{"formula": "tetragonal Cu2Se", "sg": "P43212, No. 96", "case": "constrained to the Cu2S lattice", "xc": "HSE", "calculated minimum direct energy gap [eV]": 1.741, "experiment": "unstrained Cu2Se (fluorite, Fm-3m): band gap 1.2 eV (300 K, direct, uncertain)"}
{"formula": "CuAl2AsS2", "sg": "I-4m2", "case": "on the lattice of CuAl2AsSe2", "xc": "HSE", "calculated minimum direct energy gap [eV]": 1.767}